Computed values

Within DFT-PBEsol, the (110) surface of Pd3Ni7 (space group C2/m) (10.4 Å film) is found to have a N(E) within ~0.2 eV of EF of 1.637 states/eV per atom, a spin polarization near the Fermi level of -78.64 % and a highest spin magnetic moment among all atomic sites of 0.834 Bohr magnetons.

Within DFT-r2SCAN, a (001)-oriented RhCo2 surface (space group P4/nmm, No. 129) (10.4 Å film) (remark: doubtful: it includes the strain energy of another functional's geometry) is found to have a γ_surf of 2.13 J m-2.

Within DFT-HSE06, a (001) film of Y2PtSi (about 7 Å thick (on the ordered crystal's own axes), with Sc for the outermost Y) is found to have an electron work function of 3.17 eV.

In substituting for Zr in a sheet of ZrPtSSe3 (1 in 6) was studied in DFT-HSE06 (remark: doubtful), where its electron work function equals 5.94 eV.

Within DFT-r2SCAN, a thin film exposing the (101) face of Ti3RuZn2 (about 9 Å thick ({310} on the underlying cubic axes), with Hf for the outermost Ti) (remark: doubtful) is found to have an electron work function of 3.74 eV.

Within DFT-PBEsol, the (110) surface of Ti2TaMn3 (space group P4/mmm) (4.2 Å film) is found to have a γ_surf of 2.82 J m-2.

Ge substituting for Al (next to 3 Ag, 5 Al and 5 Cu) in AgCu2Al5 (space group Cm, No. 8) (1 in 15) was studied in DFT-PBEsol, where its N(E) within ~0.4 eV of EF equals 0.292 states/eV per atom.

Within DFT-HSE06, the (10-11) surface of CdPbO3 (space group R-3) (9.3 Å film) is found to have an IP of 7.40 eV.

Within LDA (VWN), a (0001)-oriented CoPt2Al4 surface (space group R-3m, No. 166) (13.5 Å film) (remark: doubtful: it includes the strain energy of another functional's geometry) is found to have a γ_surf of 1.55 J m-2.

Within DFT-r2SCAN, a (010)-oriented Mg3RhGa2 surface (space group Immm, No. 71) (8.8 Å film) is found to have a N(E) within ~0.2 eV of EF of 0.424 states/eV per atom.

Within DFT (LDA), a (001)-oriented Cr2Rh3Pt4 surface (space group C2/m, No. 12) (22.9 Å film) (remark: not the ground state) is found to have a net magnetization of 0.36 Bohr magnetons per atom.

a (11-20)-oriented Na4AgI5 surface (space group R-3m, No. 166) (8.9 Å film) was studied in DFT-PBEsol, where its γ_surf equals 0.19 J m-2.

Within DFT-HSE06, a thin film exposing the (100) face of V5Mo2 (about 9 Å thick ({332} on the underlying cubic axes), with Nb for the outermost V) is found to have a calculated band gap of 0.00 eV.

Si substituting for Ga (12-fold site) in YCu4Ga6 (space group P-6m2, No. 187) (8.33% Si) was studied in DFT-r2SCAN, where its N(E) within ~0.4 eV of EF equals 0.286 states/eV per atom.

Within GW (G0W0 from PBEsol), Zn5TeS2Se2 (space group P1, No. 1) is found to have a calculated band gap of 2.64 eV.

Within vdW-DF2, Ga substituting for Sn in SnGeS2Se2 (space group P2_1/m, No. 11) (1 in 4) (remark: doubtful: it includes the strain energy of another functional's geometry) is found to have a substitutional energy of 0.29 eV.